* α-cristobalite SiO2(101) with 4.9 single silanols per nm², reaction O-GeF3* + H2O → O-GeF2(OH)* + HF (co-reactant's ligand exchange; following O-H* + GeF4 → O-GeF3* + HF; the grafted Ge is bonded to one O of the surface), 1.63 nm² cell: r2SCAN+rVV10 TS bond length of the new Ge-O bond 1.80 angstrom, TS bond length of the new H-O bond 1.09 angstrom, TS bond length of the new H-F bond 1.21 angstrom, interatomic O-H distance at the TS for the shorter of two bonds that break 1.15 angstrom, transition-state O-H bond length, longer of the two bonds broken 1.35 angstrom, saddle-point distance R(Ge···F) of the bond broken in the reaction 2.07 angstrom
* hydrogen-terminated germanium (110) with one Ge-H bond per top-layer atom, etch step (*Ge)(*GeH)2Ge(OCH3) + H2O(g) → (*Ge)(*GeH)Ge(OCH3)(OH) + *GeH2 (H2O breaking the Ge-Ge chain bond), 1.36 nm² cell: r2SCAN+rVV10 Ge-O distance at the transition state (a bond that the reaction forms) 1.94 Å, Ge-H distance at the transition state (a bond that the reaction forms) 1.80 Å, oxygen–hydrogen separation in the transition state for the bond that breaks 1.17 angstrom, scissile Ge–Ge bond length in the transition-state geometry 3.51 angstrom, lower-bound value of the transition structure's imaginary frequency 510 cm^-1